Calculated properties

Crystal, Symmetry, Case, Functional, Remark, Result
the aqueous cleavage of the Ge-Si bond of GeH2(SiH3)-SiH3 (a cluster model of SiGe) by OH⁻, -, "no further explicit waters, etchant at 1 mol/L, direct path with no adduct", r2SCAN-D4/SMD//B3LYP-D4, "this method missed its lab check; no saddle was found, so a constrained structure stands in for it; with so few waters the separated reactants lie too high, so the etchant seems too reactive", "Gibbs free energy change from the isolated reactants to the first transition state, where the germanium–oxygen bond forms and the germanium–silicon bond breaks, at 25 °C 68.8 kJ/mol"
Mo–N bond scission by H3PO4(aq) in the MoO2(OH)-NHMoO2OH cluster model of an oxidized Mo nitride surface, -, "3 additional explicit H₂O, etchant at 1 mol L⁻¹, path starting with binding of the new group at the metal center", ωB97M-V/SMD//B3LYP-D4, "this method missed its lab check; the change with temperature is unreliable; rough, as its top isn't a saddle; the metal has fewer neighbors than in many solids, so may react far more easily than its film; the metal may hold too few waters; ωB97M-V's barriers on metals are below measured ones; forms with a further bridge, which can be much lower, were left out", "overall free-energy barrier ΔG‡ (80 °C, largest climb from the reactants or any earlier minimum) 20.1 kJ/mol; log10 of the Eyring rate constant per bond (s⁻¹) at 80 °C and 1 M etchant 9.9; overall free-energy barrier ΔG‡ (160 °C, largest climb from the reactants or any earlier minimum) 34.1 kJ/mol; log10 of the Eyring rate constant per bond (s⁻¹) at 160 °C and 1 M etchant 8.8"
aqueous-phase Si–N bond breaking by HF in silicon nitride modeled by the Si(NH2)2(OH)-NHSiH3 cluster, -, "with 1 more explicit water and 1 M etchant, adduct-forming associative path", ωB97M-V/SMD//B3LYP-D4, this method missed its lab check, "G(reactant complex) − G(separated reactants) at 25 °C 5.2 kJ/mol; activation free energy from the separated reactants to the first transition state (Si–F bond formation) at 25 °C 13.1 kJ/mol; G(first intermediate, adduct) − G(separated reactants) at 25 °C -55.4 kJ/mol; G(TS2, 2 H transfers) − G(separated reactants) at 25 °C 21.4 kJ/mol; Gibbs free energy of the second intermediate (adduct) relative to the separated reactants at 25 °C -3.8 kJ/mol; free energy of the third transition state (Si-N bond breaking) with respect to the isolated reactants at 25 °C 4.1 kJ/mol"
otherwise clean Si(001)-2×1, -, "reaction CH3* → CH2* + H* (decomposition of an adsorbed fragment; the group's H moves to a surface Si atom that is bonded to its site, and its C atom bonds to a surface Si atom that is bonded to its site) at neighbouring atoms of two dimers in one row (Si-CH3 and Si-H), 2.36 nm² cell", r2SCAN+rVV10, -, ΔZPE of the activation barrier -0.13 eV
reaction MoCp(CO)2(NO)* → MoCp(CO)2* + NO* on Mo(321) precovered with 10.8 H per nm², -, supercell area of 1.67 nm², optB88-vdW//rev-vdW-DF2, "the same calculation in rev-vdW-DF2 missed its lab check on clean surfaces' barriers; a lower path, on which other bonds change too, may exist", transition-state energy relative to the gas-phase reactant -3.51 eV
GaAlAs2 (P-4m2) with Mg on 12.5% of the Ga sites (1.4×10²¹ cm⁻³), -, "ordered alloy, periodic array of neutral dopants, at the undoped r2SCAN lattice, no spin-orbit coupling", TASK on r2SCAN geometries, the same calculation in HSE06 missed its lab check, hole optical effective mass 0.557 m_0; unscreened free-carrier plasma energy 1.84 eV
alpha-Al2O3, -, "nearest-neighbor Ge_Al–F_O pair, charge +1, spin 1/2, about C1 symmetry, nucleus: O with 3 Al at 1.85 to 1.98 Å and 1 Ge at 2.13 Å, 2.13 Å from the atom with the most spin", r2SCAN on HSE06 geometries, this charge is never the stable one; in a test radical the isotropic part was over 25% off the all-electron value, ¹⁷O isotropic hyperfine coupling constant -73.8 MHz; ¹⁷O anisotropic hfi parameter (A∥ − a)/2 -14.8 MHz
hydroxylated anatase TiO2(001) surface (4.7 terminal OH/nm²), -, "Cl atom (bonded to Zr, and to Ti of the surface; one of 3 alike) of intact adsorbed ZrCl4, adsorbed at a surface density of 0.78 × 10¹⁴ per cm²", HSE06 ΔSCF on r2SCAN+rVV10 geometries, not checked against measurements; the real surface's full reconstruction is left out, ΔBE(Cl 2p3/2) vs. Cl bonded to Zr in ZrCl4(g) -1.88 eV
HfZrO4, "Pc, monoclinic", "S_O, O site, 2 Hf + 2 Zr neighbours at a mean 2.19 Å, net moment 0 μB at charge +6 and 1 μB at charge +5", r²SCAN, it has rearranged away from the named sites; one charge is never the lowest (negative U); an unsure charge correction; a lower structure may be missing; this method missed its lab check, (6+/5+) transition level above the valence band 2.12 eV; (6+/5+) transition level below the conduction band 2.35 eV
reaction Si2H6* + Cl* → SiH3SiH2* + HCl* on Ru/Si-terminated CsCl-type RuSi(110) precovered with 7.2 Cl per nm², -, supercell area of 0.97 nm², rev-vdW-DF2, "not checked against measurements; the surface itself rearranges; the layer rearranges into a higher form than its reference, and a lower one may exist; an adsorbed state may be short-lived; an adsorbate has partly split", ΔE_r (each adsorbed species calculated separately) 0.48 eV
"WSi2 (C11b), (114)[1-10] symmetric tilt GB, Co on Si site", -, area per solute atom of 0.82 nm², GGA-PBEsol, not checked against measurements; the fracture surfaces are metastable, "Rice-Wang embrittlement energy per solute atom, signed negative for embrittlers and positive for cohesion enhancers, solute at its lowest-energy site on either fracture surface 1.66 eV"
gaseous TaF4(SMe), -, name: tetrafluoro(methanethiolato)tantalum, G0W0@ωB97X-D3(BJ)//ωB97X-D3(BJ), not checked against measurements, "binding energy of occupied level 1 counted down from the HOMO, degenerate levels counted once 10.4 eV; binding energy of occupied level 2 counted down from the HOMO, degenerate levels counted once 11.4 eV; binding energy of occupied level 3 counted down from the HOMO, degenerate levels counted once 13.5 eV; binding energy of occupied level 4 counted down from the HOMO, degenerate levels counted once 14.8 eV; binding energy of occupied level 5 counted down from the HOMO, degenerate levels counted once 14.9 eV; binding energy of occupied level 6 counted down from the HOMO, degenerate levels counted once 15.2 eV"
TaAl3, "I4/mmm, tetragonal", "D0₂₂ structure, P = 4 GPa held constant, shear system (001)[010], other stresses relaxed, stress and strain taken relative to the state at pressure", r²SCAN, -, length of the most stretched Ta–Al bond at 0% shear strain 2.835 Å; length of the most stretched Ta–Al bond at 1.4% shear strain 2.857 Å; length of the most stretched Ta–Al bond at 3.5% shear strain 2.892 Å; length of the most stretched Ta–Al bond at 7% shear strain 2.955 Å; length of the most stretched Ta–Al bond at 10.5% shear strain 3.026 Å; length of the most stretched Ta–Al bond at 14% shear strain 3.104 Å
monoclinic ZrO2, "P21/c, monoclinic", "nearest-neighbor Y_Zr–F_O pair, charge -1, spin 1/2, on the O site with 3 Zr at a mean 2.09 Å, about C1 symmetry, nucleus: Zr with 7 O at 2.05 to 2.30 Å, 3.31 Å from the atom with the most spin", r2SCAN on HSE06 geometries, "hardly checked against measurements for such a metal; the orbital term is left out, and may be large; the isotropic part lacks core polarization; in a test radical the isotropic part was over 25% off the all-electron value", ⁹¹Zr dipolar hyperfine term T (A∥ = a_iso + 2T) -1.71 MHz
an O vacancy with added H near the interface of amorphous HfO2 on amorphous SiO2, -, 2.0 Å into the amorphous HfO2 from interface 1, HISS, one site in one model; a metastable level in HSE06; includes a wider rearrangement of the stack; the same calculation in HSE06 missed its lab check, 0/-1 CTL referenced to the VBM of amorphous HfO2 4.98 eV
clean SrO-terminated (001) surface of tetragonal SrTiO3, -, "etch step CH3F(g) → CH3 (on 1 O) + F (on 2 Sr), with the surface's Ti-O parted (CH3F breaking its C-F bond), 1.21 nm² supercell", ωB97M-V//r2SCAN+rVV10, not checked against measurements, binding energy of the reactant on the surface before reaction (negative if bound) -0.44 eV; reaction energy with the separated reactants as the zero of energy -1.67 eV